Crystal  Space group  System  Functional  Result
ScZrRuCo  P4mm  +2.4% biaxial strain in the (100) plane, other dimensions held  PET-OMat-S (machine-learned potential)  frequency of the lowest Γ-point optical mode (negative values denote imaginary frequencies) 111.1 cm-1
ordered PtSe0.25S0.75  I-42m  -  HSE06 hybrid DFT  ΔH_f -0.60 eV/atom
ordered Sn0.5Ge0.5  R-3m  -  DFT-LDA  mean density of states in a window of roughly ±0.2 eV centred on E_F 0.180 states/eV per atom; average band velocity magnitude at E_F 5.163 10⁵ m/s
GaAl3As3Sb  Cm  -1.5% (100) biaxial strain, out-of-plane dimension fixed  DFT (PBEsol)  calculated band gap E_g 0.73 eV